First-principles data

A (100)-oriented surface of Pd$_{5}$Te$_{2}$ (space group C2/m) (12.4 Å thick film) was studied in SG4 (remark: doubtful: the cells may differ in a second way, such as a distortion that only some of them made, so their differences needn't come from the stated change), where its electron work function equals 4.69 eV.